gaseous TeMe(CF3), name: methyl(trifluoromethyl)tellurium
functional: B2GP-PLYP-D3(BJ)//ωB97X-D3(BJ)
remark: not checked against measurements
IP_vert: 8.73 eV
first adiabatic ionization energy: 8.59 eV
adiabatic electron affinity: 0.44 eV
vertical detachment energy of the anion: 1.59 eV

gaseous Ni(OAc), name: (acetato)nickel
functional: PBE0-D3(BJ)//ωB97X-D3(BJ)
remark: not checked against measurements
IP_vert: 8.00 eV
first adiabatic ionization energy: 7.82 eV

gaseous SnHEt2, name: diethylhydridotin
functional: r2SCAN-D4//ωB97X-D3(BJ)
remark: not checked against measurements
IP_vert: 7.32 eV
first adiabatic ionization energy: 6.59 eV
vertical EA: 0.95 eV
adiabatic electron affinity: 1.61 eV
vertical detachment energy of the anion: 1.94 eV

gaseous W(CO)4(NCMe), name: (acetonitrile)tetracarbonyltungsten
functional: PBE0-D3(BJ)//ωB97X-D3(BJ)
remark: not checked against measurements
IP_vert: 7.34 eV
first adiabatic ionization energy: 7.19 eV
vertical EA: 1.17 eV
adiabatic electron affinity: 1.35 eV
vertical detachment energy of the anion: 1.55 eV

gaseous SnMe(NH2), name: amido(methyl)tin
functional: ωB97M-V//ωB97X-D3(BJ)
remark: not checked against measurements
IP_vert: 8.31 eV
first adiabatic ionization energy: 8.01 eV
vertical EA: 0.09 eV
adiabatic electron affinity: 0.32 eV
vertical detachment energy of the anion: 0.51 eV

gaseous RhCp(CO)(OH2), name: aqua(carbonyl)(cyclopentadienyl)rhodium
functional: r2SCAN-D4//ωB97X-D3(BJ)
remark: not checked against measurements
IP_vert: 6.48 eV
first adiabatic ionization energy: 6.29 eV
vertical EA: 0.36 eV
adiabatic EA with the anion optimized to a complex of weakly interacting fragments: 1.33 eV

gaseous MoO2(Me-amd)2, name: bis(N,N'-dimethylacetamidinato)dioxomolybdenum
functional: B2GP-PLYP-D3(BJ)//ωB97X-D3(BJ)
remark: not checked against measurements
IP_vert: 7.77 eV
first adiabatic ionization energy: 7.41 eV
adiabatic electron affinity including structural rearrangement of the anion: 0.59 eV
vertical detachment energy of the rearranged negative ion: 1.28 eV

gaseous Ge(NHMe)(NEtMe), name: (ethylmethylamido)(methylamido)germanium
functional: B2GP-PLYP-D3(BJ)//ωB97X-D3(BJ)
remark: not checked against measurements
IP_vert: 7.90 eV
first adiabatic ionization energy: 7.47 eV

gaseous Si2H4, name: disilene
functional: r2SCAN-D4//ωB97X-D3(BJ)
remark: this method's mean absolute error is over its lab check's limit
IP_vert: 7.99 eV
adiabatic electron affinity: 1.37 eV

gaseous tBuCHO, name: 2,2-dimethylpropanal
functional: PBE0-D3(BJ)//ωB97X-D3(BJ)
IP_vert: 9.47 eV
first adiabatic ionization energy: 9.19 eV

gaseous LaH(NHMe)2, name: hydridobis(methylamido)lanthanum
functional: ωB97M-V//ωB97X-D3(BJ)
remark: not checked against measurements
IP_vert: 8.09 eV
adiabatic IE with rearrangement upon ionization: 6.02 eV
vertical EA: 0.08 eV
adiabatic electron affinity: 0.25 eV
vertical detachment energy of the anion: 0.36 eV

gaseous MoOCl(NH2), name: amidochlorooxomolybdenum
functional: PBE0-D3(BJ)//ωB97X-D3(BJ)
remark: not checked against measurements; a ground state's spin is unsure
IP_vert: 8.45 eV
first adiabatic ionization energy: 8.06 eV
vertical EA: 1.15 eV
adiabatic electron affinity: 1.37 eV

gaseous MoOCl(NMe2), name: chloro(dimethylamido)oxomolybdenum
functional: B2GP-PLYP-D3(BJ)//ωB97X-D3(BJ)
remark: not checked against measurements; a ground state's spin is unsure; spin-contaminated
IP_vert: 7.96 eV
first adiabatic ionization energy: 7.42 eV

gaseous SeH(SiMe3), name: hydrido(trimethylsilyl)selenium
functional: PBE0-D3(BJ)//ωB97X-D3(BJ)
remark: not checked against measurements
IP_vert: 8.67 eV
first adiabatic ionization energy: 8.43 eV

gaseous SnMe3(NHtBu), name: (tert-butylamido)trimethyltin
functional: B2GP-PLYP-D3(BJ)//ωB97X-D3(BJ)
remark: not checked against measurements
IP_vert: 7.89 eV
first adiabatic ionization energy: 7.31 eV

gaseous PhOMe, name: anisole
functional: PBE0-D3(BJ)//ωB97X-D3(BJ)
IP_vert: 8.23 eV
first adiabatic ionization energy: 8.02 eV

gaseous SeCl(NHMe), name: chloro(methylamido)selenium
functional: ωB97M-V//ωB97X-D3(BJ)
remark: not checked against measurements
IP_vert: 8.94 eV
first adiabatic ionization energy: 8.42 eV
adiabatic EA with the anion optimized to a complex of weakly interacting fragments: 1.84 eV

gaseous GaH(NH3), name: amminehydridogallium
functional: CCSD(T)//ωB97X-D3(BJ)
remark: not checked against measurements
IP_vert: 7.39 eV
first adiabatic ionization energy: 7.04 eV

gaseous SnCl2(OiPr), name: dichloro(isopropoxo)tin
functional: B2GP-PLYP-D3(BJ)//ωB97X-D3(BJ)
remark: not checked against measurements
IP_vert: 8.92 eV
vertical EA: 2.95 eV
adiabatic electron affinity: 3.85 eV
vertical detachment energy of the anion: 4.46 eV

gaseous B(O)Me, name: methyloxoboron
functional: r2SCAN-D4//ωB97X-D3(BJ)
remark: not checked against measurements
IP_vert: 12.35 eV
first adiabatic ionization energy: 11.87 eV

gaseous AlMe2(NEtMe), name: (ethylmethylamido)dimethylaluminium
functional: PBE0-D3(BJ)//ωB97X-D3(BJ)
IP_vert: 7.90 eV

gaseous Hf(MeCp), name: (methylcyclopentadienyl)hafnium
functional: ωB97M-V//ωB97X-D3(BJ)
remark: not checked against measurements; spin-contaminated
IP_vert: 5.91 eV

gaseous RuF2(CO)2, name: dicarbonyldifluororuthenium
functional: B2GP-PLYP-D3(BJ)//ωB97X-D3(BJ)
remark: not checked against measurements; a ground state's spin is unsure
IP_vert: 10.20 eV
first adiabatic ionization energy: 9.26 eV
vertical EA: 1.95 eV
adiabatic electron affinity: 3.50 eV

gaseous SiMeCl3, name: trichloro(methyl)silane
functional: CCSD(T)//ωB97X-D3(BJ)
remark: not checked against measurements
IP_vert: 11.73 eV
first adiabatic ionization energy: 10.80 eV
vertical detachment energy of the anion: 2.43 eV

gaseous InH(OiPr), name: hydrido(isopropoxo)indium
functional: CCSD(T)//ωB97X-D3(BJ)
remark: not checked against measurements
IP_vert: 7.61 eV
first adiabatic ionization energy: 6.71 eV
vertical EA: 1.37 eV
adiabatic electron affinity: 1.94 eV
vertical detachment energy of the anion: 2.27 eV

gaseous Co(SiH3)(CO)2, name: dicarbonyl(silyl)cobalt
functional: PBE0-D3(BJ)//ωB97X-D3(BJ)
remark: not checked against measurements; a ground state's spin is unsure
IP_vert: 8.24 eV
adiabatic IE with rearrangement upon ionization: 7.17 eV
vertical EA: 1.25 eV
adiabatic electron affinity: 1.90 eV

gaseous AlMe2(acac), name: (acetylacetonato)dimethylaluminium
functional: B2GP-PLYP-D3(BJ)//ωB97X-D3(BJ)
remark: not checked against measurements
IP_vert: 8.56 eV
first adiabatic ionization energy: 7.98 eV
vertical EA: 0.19 eV
adiabatic electron affinity: 0.61 eV
vertical detachment energy of the anion: 0.89 eV

gaseous HfF2, name: hafnium difluoride
functional: CCSD(T)//ωB97X-D3(BJ)
remark: not checked against measurements; the spin-orbit correction may lower a closed shell slightly too much
IP_vert: 8.10 eV
first adiabatic ionization energy: 7.86 eV
vertical EA: 0.62 eV
adiabatic electron affinity: 0.77 eV

gaseous [InF3]2, name: indium trifluoride dimer
functional: PBE0-D3(BJ)//ωB97X-D3(BJ)
remark: not checked against measurements
IP_vert: 13.23 eV
adiabatic IE with rearrangement upon ionization: 11.88 eV
vertical EA: 2.04 eV
adiabatic electron affinity including structural rearrangement of the anion: 3.01 eV
vertical detachment energy of the rearranged negative ion: 4.87 eV

gaseous GaCl2(OSiH3), name: dichloro(siloxo)gallium
functional: ωB97M-V//ωB97X-D3(BJ)
remark: not checked against measurements
IP_vert: 11.37 eV
first adiabatic ionization energy: 10.34 eV
vertical EA: 0.30 eV
adiabatic electron affinity: 1.80 eV
vertical detachment energy of the anion: 3.24 eV

gaseous GeMeF3, name: trifluoro(methyl)germane
functional: r2SCAN-D4//ωB97X-D3(BJ)
remark: not checked against measurements
IP_vert: 12.52 eV
first adiabatic ionization energy: 11.65 eV
adiabatic electron affinity: 0.53 eV
vertical detachment energy of the anion: 2.67 eV

gaseous Ge(NHMe)4, name: tetrakis(methylamino)germane
functional: B2GP-PLYP-D3(BJ)//ωB97X-D3(BJ)
remark: not checked against measurements
IP_vert: 8.12 eV
first adiabatic ionization energy: 7.69 eV